- tetragonal Ag2 Y1 Zn2 in I4/mmm, no. 139, +2.4% isotropic strain within the (110) plane: hybrid DFT (HSE06) computed E_gap 0.00 eV
- InAlB2N4 in Pm: DFT (r2SCAN) computed min. direct gap 2.620 eV
- tetragonal Cu2 Hf1 Si2 in I4/mmm, no. 139: SevenNet-0 (machine-learned potential) ΔE_f -0.43 eV atom⁻¹
- trigonal C1 Nb2 in P3̄m1, no. 164: DFT (r2SCAN) a-axis length 3.133 Å, lattice parameter c 4.983 Å, calculated density 7.754 g/cm3, mean distance to the closest neighbouring atom 2.197 Å, minimum Nb–neighbor distance d_min 2.197 Å [experimental value: a = 3.128, c = 4.974 Å (Mo2C type, pseudohexagonal), density 7.85 g/cm³ (Mo2C type, x-ray)]
- Ti3Pt2CoAl3 in P-62m: HISS K_0 185 GPa
- GdVO4 in P4/nbm, -1% uniaxial strain along [110]: HISS largest atomic spin magnetic moment 6.953 μB, E_strained − E_unstrained 0.589 meV per atom, σ_uniaxial (tensile > 0) -1.579 GPa
- tetragonal Cu1 Hf1 Zr1 in P4/nmm, no. 129: MACE-MPA-0 (machine-learned potential) arithmetic mean of the Voigt and Reuss shear moduli 47.89 GPa, VRH Young's modulus 125.1 GPa, C11 174.0 GPa, C12 56.34 GPa, C13 92.00 GPa, C33 139.8 GPa
- trigonal Cu2 Ga2 Sc1 Y1 in P3̄m1, no. 164, at a pressure of 6 GPa: HSEsol lowest q = 0 optical phonon frequency ν_opt (minus sign if imaginary) 99.45 1/cm
- half-Heusler NbRuSb in F-43m: PBEsol on HSE06 bands + spin-orbit coupling directionally averaged electron mobility at 300 K 418.4 cm²/Vs, electron mobility (strain-plane average, 300 K) 418.4 cm²/Vs, electron mobility perpendicular to the strained plane at 300 K 418.4 cm²/Vs, μ_p at 300 K (isotropic average) 110.5 cm²/Vs, mean in-plane hole mobility at 300 K (plane of strain) 110.5 cm²/Vs, out-of-plane hole mobility at 300 K (normal to the strain plane) 110.5 cm²/Vs
- tetragonal ordered Rb₂Sr₂As₀.₅P₀.₅Bi in I4mm, no. 107: DFT (r2SCAN) computed min. direct gap 1.204 eV
- trigonal As1 Ga2 In1 Sb2 in P3m1, no. 156, -4.5% isotropic strain within the (101̄0) plane: DFT-LDA density of states N(E) averaged over approximately E_F ± 0.2 eV 0.082 states/eV per atom
- trigonal Br1 Cl1 H2 O2 Pb2 in P3m1, no. 156: SevenNet-0 (machine-learned potential) atomic volume 20.3 Å^3/atom
- monoclinic Hf2 S5 Se1 Ti1 in Cm, no. 8: rVV10 harmonic average of the effective mass of holes over crystal directions 0.633 m0
- 1T-HfSe₂, +1.6% axial strain along [11̄00] at fixed cross-section: rVV10 lowest q = 0 optical phonon frequency ν_opt (minus sign if imaginary) 80.66 1/cm
- trigonal F6 Li2 Pb1 in P3̄1m, no. 162: DFT-LDA computed E_gap 3.39 eV
- rhombohedral Au1 C4 N4 Na3 in R3c, no. 161: r2SCAN+SOC atomic volume 16.1 Å^3/atom
- Ca4BiTeSBr in I-4m2: hybrid DFT (HSE06) computed E_gap 1.90 eV
- orthorhombic B4 Ni2 Ta1 in Immm, no. 71: SCAN+rVV10 (remark: doubtful: it includes the strain energy of another functional's geometry) ΔE_f -0.42 eV atom⁻¹
- ZnO in P63mc, -1% biaxial strain in the (11-20) plane: DFT (PBEsol) (remark: without LO-TO splitting) maximum zone-center phonon frequency (no LO-TO splitting) 546 1/cm
- tetragonal Cu1 Pt2 W1 in P4/mmm, no. 123, -1.5% isotropic strain within the (100) plane: EAM (force field) lowest q = 0 optical phonon frequency ν_opt (minus sign if imaginary) 73.38 1/cm
- cubic Al1 Pt1 V6 in Pm3̄, no. 200: DFT (PBEsol) Voigt-Reuss-Hill Poisson ratio ν_VRH 0.298, isotropic aggregate V_P 6.424 km/s, isotropic aggregate V_S 3.448 km/s, θ_D from the mean sound velocity 482.7 K
- monoclinic Ge1 Si3 Ta3 Te4 Zr1 in Cm, no. 8: r2SCAN+D3(BJ) ΔE_f -0.52 eV atom⁻¹
- CaCo2O6 in P-31m: DFT-LDA density of states N(E) averaged over approximately E_F ± 0.2 eV 0.627 states/eV per atom, spin polarisation near the Fermi level -70.71 %, largest atomic spin magnetic moment 1.087 μB
- KNaLiP in R3m: hybrid DFT (HSE06) computed E_gap 0.74 eV